Calculations on SiH2Cl2(ads) → SiH2Cl(ads) + Cl(ads) on Si-terminated CoSi2(111), PF3-precovered at 1.8 nm⁻² (A = 1.12 nm²) with RPBE//rev-vdW-DF2 yield a reverse activation barrier from the separately adsorbed products of 1.24 eV and an energy of the transition state relative to the gas-phase reactant of 1.13 eV.

With PBE0-D3(BJ)//ωB97X-D3(BJ), we obtain for the protonolysis reaction Si(CH3)3(OCH3)(g) + CH3OH(g) → Si(CH3)2(OCH3)2(g) + CH4(g) (remark: the same calculation in ωB97M-V missed its lab check on activation energies) an activation enthalpy at 298 K (from separated reactants, singlet path) of 156.6 kJ/mol.

Calculations on an O atom (bonded to 1 Si at 1.64 Å and 2 Zr at 2.13 to 2.23 Å; 4.9 Å from the defect's centre; 0.1 Å into the amorphous ZrO2 from the interface) at an O vacancy (charge +1; spin moment 1 μB; 2.8 Å into the amorphous ZrO2 from the interface) in a stack of a-ZrO2/a-SiO2 stack with HSE06 ΔSCF (remark: atoms' shifts narrowly missed their lab check; one small model of the interface; the mean of any spin-split line; includes a wider rearrangement of the stack; atoms move off their sites) yield a core-level O 1s binding-energy shift (relative to the same atom without the defect) of 0.90 eV.

Calculations on a substitutional Pt impurity at the Al site (PtAl) in luzonite Ga0.75Al0.25As (space group P-43m) (ordered alloy) with DD-RSH-CAM yield a lowest stable charge of -2 e.

Calculations on a Hf–N defect pair (HfAl–NO) in rhombohedral LaAlO3 (charge-state-specific ground-state geometry) with hybrid DFT (HSE06) (remark: rough, as the host's stress is far from linear; not checked against measurements) yield a relaxation volume (charge +2, Fermi level at the valence band top) of 19.2 Å³, a relaxation volume (charge +2, Fermi level at the conduction band bottom) of 16.3 Å³, a slope of the formation energy with tensile biaxial strain in the (001) plane (charge +2, Fermi level at the valence band top) of -452 meV/%, a slope of the formation energy with tensile strain under uniaxial stress along [100] (charge +2, Fermi level at the valence band top, minimum over orientations) of -168 meV/% and a slope of the formation energy with tensile strain under uniaxial stress along [100] (charge +2, Fermi level at the valence band top, maximum over orientations) of -41 meV/%.

Calculations on β-Ga2O3 (space group C2/m) doped with 3.2×10²¹ cm⁻³ Pb (8.33% substitution on the Ga sublattice) (periodic neutral doping, 6 O neighbour shell, cell fixed at the r2SCAN lattice of the undoped host, local symmetry m) with DFT (r2SCAN) (remark: not checked against measurements) yield a mean nearest-neighbor distance of Pb of 2.257 Å, a shortest nearest-neighbor distance of Pb of 2.182 Å, a longest nearest-neighbor distance of Pb of 2.335 Å, a displacement of Pb from the lattice site of 0.28 Å, a magnetic moment per dopant of 0.77 μB and a mean nearest-neighbor distance of the replaced atom in the undoped host of 1.998 Å.

With ωB97M-V/SMD//B3LYP-D4, we obtain for the Si–Ge oxidation reaction between HO2⁻ and the Si(GeH3)(OH)2–GeH3 molecular cluster model of SiGe in aqueous solution (1 further explicit water, etchant at 1 mol/L, multistep oxidation) (remark: this method missed its lab check; with so few waters the separated reactants lie too high, so the etchant seems too reactive) a Gibbs energy of the reactant complex relative to the separated reactants (25 °C) of -12.2 kJ/mol, a Gibbs energy of the first transition state relative to the separated reactants (Si-O forms, 25 °C) of 17.2 kJ/mol, a Gibbs energy of the intermediate relative to the separated reactants (adduct, 25 °C) of -18.1 kJ/mol, a Gibbs energy of the second transition state relative to the separated reactants (Ge-O forms, Si-Ge breaks, O-O breaks and H transfer, 25 °C) of -0.4 kJ/mol and a Gibbs energy of the product complex relative to the separated reactants (25 °C) of -486.4 kJ/mol.

Calculations on adsorbed H2O on the Al/Cu-terminated (001) facet of the η2 phase of CuAl (lattice parameters a > c > b) with detailed balance with unit sticking on optB88-vdW//rev-vdW-DF2 (remark: the same calculation in rev-vdW-DF2 missed its lab check on binding energies) yield a log10 of the desorption rate constant in s⁻¹ (200 °C) of 8.1, a log10 of the desorption rate constant in s⁻¹ (300 °C) of 9.3 and a log10 of the desorption rate constant in s⁻¹ (400 °C) of 10.2.

With rev-vdW-DF2, we obtain for the reaction Al(N(CH3)2)(dmap)* → Al(N(CH3)2)* + dmap* on Al-terminated NiAl(100) (dmap: 1-dimethylamino-2-propoxide) (remark: this method missed its lab check; only an estimate, as no saddle converged) an activation barrier from the adsorbed reactant of 1.03 eV.

Calculations on the first transition state in the aqueous cleavage of the Ge-Ge bond of Ge(GeH3)2(OH)-GeH3 (a cluster model of germanium) by HF with H3O⁺ (3 further explicit waters, etchant at 1 mol/L, its parts already together, associative path; at this point: Ge-F forms and H transfer) with B3LYP-D4/C-PCM (remark: a structure keeps a stray imaginary mode) yield a Ge-Ge distance (bond to the leaving group) of 2.443 Å, a magnitude of the imaginary frequency of 75 cm-1, a Ge-F distance (forming bond) of 2.352 Å and an angle between the forming bond and the bond to the leaving group of 84 degrees.

With optB88-vdW//rev-vdW-DF2, we obtain for the reaction AlClF2* → AlF2* + Cl* on Al-terminated D023-ZrAl3(110) (remark: this method puts whole depositions too far uphill) a reaction energy (each species adsorbed separately) of 0.20 eV.

With transition-state theory on ωB97M(2)//PBE0-D3(BJ), we obtain for the gas-phase reaction MoCl6 + NH3 → MoCl5(NH2) + HCl (remark: not checked against measurements; the barrier from the reactants' complex may be much higher) a log10 of the rate per molecule in s⁻¹ under 100 Pa of the co-reactant (300 °C) of -2.1 and a log10 of the rate per molecule in s⁻¹ under 100 Pa of the co-reactant (400 °C) of -1.3.